First-principles data

With RPBE, we obtain for an Au adatom on Ag(111) (remark: the same calculation in r2SCAN+rVV10 missed its lab check on barriers) a ΔE_hop, easy direction of 0.078 eV.
Calculations on Al(CH3)Cl on the (111) surface of rhodium with r2SCAN+rVV10//rev-vdW-DF2 (remark: the same calculation in rev-vdW-DF2 missed its lab check; some starts fell apart, so it may be short-lived; the slab's lower magnetic state isn't used) yield an E_form using solid Al and CH4, HCl and H2 gases as references of -2.68 eV.
Calculations on a Cl atom (bonded to Cl; accepting an H bond from N) of intact adsorbed Cl2 on amorphous Si3N4 with 4.3 NH2 and 4.3 NH per nm² (coverage 0.86 per nm²) with r2SCAN ΔSCF on r2SCAN+rVV10 geometries (remark: not checked against measurements; one small patch, and a learned potential made the glass; the surface is metastable, as it has a lower form; less sure, as electrons probably drifted into a level that the hole pulls down) yield a Cl 2p3/2 binding energy shift relative to Cl bonded to Cl in gas-phase Cl2 of -5.85 eV and a screening contribution to the Cl 2p3/2 binding energy shift vs. Cl bonded to Cl in gaseous Cl2 of -2.54 eV.
Calculations on Ba on the Ga site in GaN (charge state -1) with r2SCAN yield a Ba off-centering distance d_off of 0.09 Å.
Calculations on thiophene adsorbed on Ru(0001), with a full layer of H in fcc hollows (adsorbed as the whole molecule, 0.99 per square nanometre) with r2SCAN+rVV10 yield a min. nonbonded d(S···Ru), S in adsorbate, Ru in surface of 3.83 Å.
Calculations on CH4* on TiSi2(131) (C54 phase, Si/Ti termination, cell with a < b < c) with r2SCAN+rVV10//rev-vdW-DF2 (remark: the same calculation in rev-vdW-DF2 missed its lab check) yield an adsorption energy E_ads (negative = bound) of -0.51 eV.
Calculations on the aqueous cleavage of the Si-O bond of Si(OH)-O at a bridgehead of the cage Si(OSiH2O)3SiH (a cluster model of SiO2) by H3PO4 (3 extra explicit H2O, [etchant] = 1 M, associative pathway) with r2SCAN-D4/SMD//B3LYP-D4 (remark: this method missed its lab check) yield a ΔG(separated reactants → reactant complex) at 25 °C of 14.6 kJ/mol, a Gibbs free energy of the first transition state (Si-O bond formation) relative to the separated reactants at 25 °C of 58.2 kJ/mol, a Gibbs free energy of the intermediate (adduct) relative to the separated reactants at 25 °C of 47.8 kJ/mol, a Gibbs free energy ΔG at 25 °C of the second transition state, in which the Si–O bond breaks and H is transferred, referenced to infinitely separated reactants of 65.6 kJ/mol and a Gibbs free energy of the product complex relative to the separated reactants at 25 °C of 12.0 kJ/mol.
With transition-state theory on RPBE with r2SCAN+rVV10's prefactor, we obtain for a Rh adatom on Ta(110) (remark: the same calculation in r2SCAN+rVV10 missed its lab check on barriers) a Γ_hop per path in the easiest direction at 25 °C of 150 s⁻¹, a Γ_hop per path in the easiest direction at 100 °C of 15000 s⁻¹, a Γ_hop per path in the easiest direction at 250 °C of 3e+06 s⁻¹ and a Γ_hop per path in the easiest direction at 400 °C of 5.6e+07 s⁻¹.
Calculations on an In atom (bonded to 5 O at 2.07 to 2.31 Å) in amorphous 2:1:1 indium-gallium-zinc oxide (sample 4, generated by quenching, no defect introduced) with LAK on r2SCAN geometries (remark: such values missed their lab check, which had only other elements; a learned potential made the glass) yield a ¹¹⁵In NMR quadrupolar coupling parameter C_Q of -233 MHz.
Calculations on gaseous Rh(OAc)3 (name: tris(acetato)rhodium) with binary-encounter-Bethe (BEB) theory on Hartree-Fock orbitals with an ωB97M-V threshold (remark: not checked against measurements; its ionization threshold is unsure; Hartree-Fock's electronic state may differ from DFT's) yield an electron-impact total ionization cross section (TICS) at 70 eV of 23.5 Å², an electron-impact total ionization cross section (TICS) at 100 eV of 24.2 Å², an electron-impact total ionization cross section (TICS) at 200 eV of 20.8 Å², an electron-impact total ionization cross section (TICS) at 500 eV of 13.0 Å² and an electron-impact total ionization cross section (TICS) at 1000 eV of 8.06 Å².
Calculations on Hf0.5Zr0.5O2 (polar orthorhombic Pca2₁) doped with Sc on 6.25% of the cation sublattice and charge-balanced by vacancies on 1.56% of O sites (film orientation (001), biaxial strain +3%, one Hf15Zr15Sc2O63 SQS, switching path: uniform, via tetragonal) with LDA (remark: not checked against measurements; the tetragonal structure is no minimum here, so the path may pass by others) yield a reaction energy of polarization switching, E_final − E_initial, without dopant rearrangement of 6.4 meV per formula unit and a c-axis spontaneous polarization, half the polarization change on switching of 43.6 μC/cm².
With r2SCAN molecular dynamics, we obtain for one impact of a neutral 25 eV Ar atom on chlorine-terminated Si0.5Ge0.5 (100) in the 2×1 reconstruction with singly capped dimer atoms (incident along the normal, on a line that passes 0.53 Å from Cl 2.0 Å above the top and 1.22 Å from Ge at the top, slab at 0 K) (remark: one trajectory, not a mean) a kinetic energy of all atoms neither sputtered nor reflected at the end of the run (344 fs) of 5.60 eV, a change in potential energy ΔU at the end of the trajectory, t = 344 fs of 12.01 eV and a cumulative energy removed by heat-bath damping at the end of the run (t = 344 fs) of 3.85 eV.
Calculations on the reaction AsH2* + H* → AsH* + H2(g) (elimination from an adsorbed fragment; the group's H leaves with the other site's H) at two bonded surface atoms (Si-AsH2 and Si-H) on otherwise H-passivated Si(110) surface (1.25 nm² supercell) with r2SCAN+rVV10 yield a zero-point correction to the activation barrier of -0.11 eV.
With rev-vdW-DF2, we obtain for the band of the bend of CH bonded to C and Si (the higher in wavenumber of 2 such; one mode per cell) at the reacting site after the step C2H2(g) → C2H2* (at the two atoms of one dimer (bare Si and bare Si)) on otherwise H-covered 3C-SiC(001)-2×1 (cell area 1.5 nm²) (remark: the product may have lower forms) a harmonic wavenumber of 1222 cm-1.
With ωB97M-V/SMD//B3LYP-D4 with no outer waters, we obtain for [MoOF4(H2O)]- (solvent: water) (spin doublet, distorted octahedral coordination) a HOMO energy of -8.542 eV, an E(LUMO) (may correspond to a diffuse state) of 0.509 eV, a continuum-model energy of solvation of -265.9 kJ/mol and a dipole moment (origin at the center of mass) of 5.07 D.
Calculations on pyrrole adsorbed on amorphous Al2O3 with 7.2 OH per nm² (adsorbed as the whole molecule, 0.90 per square nanometre) with r2SCAN+rVV10 (remark: one small patch, and a learned potential made the glass; the surface is metastable, as it has a lower form; a bond of the surface opens) yield an energy cost of deforming the surface to its adsorbed geometry of 0.10 eV, an adsorbate contribution to the deformation energy of 0.03 eV, an interaction energy of adsorbate and substrate frozen in their adsorbed geometries of -1.12 eV and a non-local dispersion part of the adsorption energy of -0.31 eV.
Calculations on the gas-phase dissociative electron attachment e⁻ + AlMe2Ph → AlMePh⁻ + CH3 with ωB97M-V//ωB97X-D3(BJ) (remark: not checked against measurements) yield a 0 K thermochemical threshold energy of 2.50 eV.
Calculations on the gas-phase dissociative ionization e⁻ + TaO(OMe)3 → Ta(OMe)3⁺ + O + 2 e⁻ with B2GP-PLYP-D3(BJ)//ωB97X-D3(BJ) (remark: not checked against measurements) yield a 0 K thermochemical threshold energy of 13.64 eV.
With DD-PBE0 on HSE06 geometries, we obtain for As on the N site in AlN (charge +2, spin 1, about Cs symmetry, nucleus: Al with 3 N at 1.83 to 1.85 Å and 1 As at 2.37 Å, 2.37 Å from the atom with the most spin, mean of 2 alike) (remark: the isotropic part lacks core polarization) an isotropic ²⁷Al HFCC of -8.78 MHz and a ²⁷Al anisotropic hyperfine constant b (A∥ = a + 2b) of 5.20 MHz.
Calculations on the gas-phase reaction Ge(NMe2)3(OH) → Ge(NMe2)3 + OH with ωB97M-V//PBE0-D3(BJ) (remark: not checked against measurements) yield an enthalpy of bond dissociation at 298 K of 428.3 kJ/mol, a Gibbs free energy of reaction at 298 K and 1 bar of 383 kJ/mol, a Gibbs free energy of reaction at 500 K and 1 bar of 352 kJ/mol and a Gibbs free energy of reaction at 700 K and 1 bar of 321 kJ/mol.
With r2SCAN with semicore states, we obtain for an O atom (bonded to 1 In and 3 Zn at 1.92 to 2.13 Å) (the lower in coupling of 2 such) in amorphous indium zinc oxide with an atomic In:Zn ratio of 1:5 (sample 2, generated by quenching, no defect introduced) (remark: such values missed their lab check; a learned potential made the glass; the sign means little, as η is near 1) a ¹⁷O quadrupolar coupling constant C_Q of -1.37 MHz.
Calculations on the oxidation of the Ge–Si bond in the SiGe cluster model Ge(OH)3-SiH3 by H2O2 in aqueous solution (3 additional explicit water molecules, 1 M etchant, stepwise oxidation) with ωB97M-V/SMD//B3LYP-D4 (remark: this method missed its lab check) yield a Gibbs energy of the third intermediate relative to the separated reactants (with the bond broken and nothing in its place, 25 °C) of 15.5 kJ/mol, a Gibbs energy of the fourth intermediate relative to the separated reactants (with the bond broken and nothing in its place, 25 °C) of -26.5 kJ/mol, a Gibbs energy of the fifth transition state relative to the separated reactants (Ge-O forms, O-O breaks and H transfer, 25 °C) of 70.8 kJ/mol and a Gibbs free energy of the product complex relative to the separated reactants at 25 °C of -426.5 kJ/mol.
Calculations on CHCCHCC adsorbed on Al/Co-terminated CoAl(110) with r2SCAN+rVV10//rev-vdW-DF2 (remark: the same calculation in rev-vdW-DF2 missed its lab check; the slab's lower magnetic state isn't used) yield an E_f (vs. CH4(g), H2(g)) of 6.44 eV.
With r2SCAN+rVV10, we obtain for wurtzite Zn0.67Mg0.33O with Y on 4.17% of the cation sites and compensating vacancies on 2.08% of the cation sites (stress-free, one quasi-random Zn29Mg16Y2O48 cell) (remark: this method missed its lab check) an ε_∞,⊥ of 3.62 and an ε∞ (E ∥ c) of 3.68.
With ωB97M-V//ωB97X-D3(BJ), we obtain for gaseous BH(NH3) (name: amminehydridoboron) (remark: a ground state's spin is unsure) a singlet–triplet electronic energy gap (E_T − E_S) of 0.39 eV.
Calculations on the gas-phase dissociation RhMe(CO)3⁻ → RhMe(CO)2⁻ + CO with ωB97M-V//ωB97X-D3(BJ) (remark: not checked against measurements) yield a dissociation energy (T = 0 K) of 1.02 eV.
Calculations on an O atom (neighbours Zn at 1.94 Å (which has 4 O), Zn at 1.98 Å (4 O), Zn at 1.99 Å (5 O), Zn at 2.15 Å (4 O); 3.55 Å from the defect) at an O vacancy (charge 0; the missing O was bonded to 4 Zn; nearest metals Zn at 1.5 Å, Zn at 1.9 Å, Zn at 2.2 Å, Zn at 2.3 Å and Zn at 3.3 Å) in amorphous indium zinc oxide with an atomic In:Zn ratio of 1:3 with LAK on r2SCAN geometries (remark: such values missed their lab check; a learned potential made the glass; includes a lasting rearrangement of the glass) yield a ¹⁷O quadrupolar coupling constant C_Q of -2.73 MHz and a η_Q of 0.85.
With PBEsol on r2SCAN geometries, we obtain for Sn diffusion via vacancies in Ti5Si3 in P63/mcm (on the Ti sublattice, in a pair with one Ti vacancy) (remark: not checked against measurements; an upper bound; activation energies built on it missed their lab check) a migration energy along [001] of 2.59 eV, an upper limit on the migration energy for diffusion in all three dimensions of 3.56 eV and a peak energy of the highest impurity–vacancy exchange step, measured from the most strongly bound impurity–vacancy pair of 0.91 eV.
With r2SCAN on r2SCAN+rVV10 geometries, we obtain for a C atom (in CO; bonded to O, and to 4 W of the surface) of reacted tricarbonyl(1,3-cyclohexadiene)ruthenium (split into C8H8O2Ru (on W) and CO (on W)) on clean (110) surface of tungsten (surface coverage 0.88 nm⁻²) (remark: other products may be lower) a net Bader charge of the carbon atom in the ground state of 0.07 e, a q_Bader(C) with the core hole (hole charge included) of -0.53 e and a ΔN_Bader of the adsorbate (core-hole state minus ground state, overestimates charge transfer) of 1.09.
Calculations on the reaction Si-O + CH3OH → Si-OCH3 + H-O of one molecule with one Si-O bond in organosilicate glass (SiCOH) with two methyl groups to three Si (modelled as Si27C18O45H54) (at one 1.63 Å bond picked for a low transition state and for a low product, with the attacked Si bonded to 4 O, and the leaving O to 2 Si at an angle of 126° to the bond, with the molecule beside it, before it reacts) with r2SCAN+rVV10 (remark: the glass is a bond-switching model) yield an interatomic distance from the attacked Si center to the leaving-group O of 1.63 Å, a Si–O distance (attacked atom to the molecule's O) of 4.43 Å, a d(O_molecule–H_transferred) of 0.97 Å and an O(leaving)–H(transferred) distance of 4.17 Å.
Calculations on Ca on Zn's site at the I2 stacking fault on (0001) in ZnO in P63mc (charge 0) with HSE06 on r2SCAN geometries (remark: not checked against measurements) yield an E_seg at the site nearest the fault plane, negative for binding of 0.013 eV and a ΔE_seg (most favorable site near the fault, negative = segregation favored) of -0.015 eV.
With PBE0-D3(BJ)//ωB97X-D3(BJ), we obtain for the gas-phase dissociative ionization e⁻ + AsH(NH2) → As(NH2)⁺ + H + 2 e⁻ (remark: not checked against measurements) a 0 K thermochemical threshold energy of 10.39 eV.